First-principles data

## single interstitial Al atom in a-Ru50Ti50, largest-void insertion with ionic relaxation, mean of the per-site values
PBEsol on r²SCAN geometries results
remark: not checked against measurements; a learned potential made the glass; other atoms move most in some hops; some hops don't start from their lowest state; the glass settled further at some sites
solution energy at the transition state of the lowest-barrier hop (bulk Al reference): 0.29 eV

## single interstitial Cu atom in a-Ni60Nb40, largest-void insertion with ionic relaxation, mean of the per-site values
r2SCAN meta-GGA results
remark: not checked against measurements; a learned potential made the glass; other atoms move most in some hops
solution energy at the transition state of the lowest-barrier hop (bulk Cu reference): 1.82 eV

## single interstitial Au atom in a-Pd78Cu6Si16, largest-void insertion with ionic relaxation, mean of the per-site values
PBEsol on r²SCAN geometries results
remark: not checked against measurements; a learned potential made the glass; other atoms move most in some hops; some hops end in hardly any well
solution energy at the transition state of the lowest-barrier hop (bulk Au reference): 1.34 eV

## an extra Cu atom in amorphous Ru80P20, relaxed from the largest voids, mean over sites
r2SCAN meta-GGA results
remark: not checked against measurements; a learned potential made the glass; other atoms move most in some hops
solution energy at the transition state of the lowest-barrier hop (bulk Cu reference): 1.88 eV

## single interstitial Na atom in a-Cu50Ta50, largest-void insertion with ionic relaxation, mean of the per-site values
r2SCAN meta-GGA results
remark: not checked against measurements; a learned potential made the glass; some hops end in hardly any well
solution energy at the transition state of the lowest-barrier hop (bulk Na reference): 3.58 eV

## single interstitial Rh atom in a-Ru50Ta50, largest-void insertion with ionic relaxation, mean of the per-site values
r2SCAN meta-GGA results
remark: not checked against measurements; a learned potential made the glass; other atoms move most in some hops
solution energy at the transition state of the lowest-barrier hop (bulk Rh reference): 0.84 eV

## an extra Cu atom in amorphous Cu50Zr50, relaxed from the largest voids, mean over sites
PBEsol on r²SCAN geometries results
remark: not checked against measurements; a learned potential made the glass; other atoms move most in some hops
solution energy at the transition state of the lowest-barrier hop (bulk Cu reference): 0.79 eV

## single interstitial Ti atom in a-Ru80P20, largest-void insertion with ionic relaxation, mean of the per-site values
RPBE on r²SCAN geometries results
remark: not checked against measurements; a learned potential made the glass; other atoms move most in some hops
solution energy at the transition state of the lowest-barrier hop (bulk Ti reference): 0.64 eV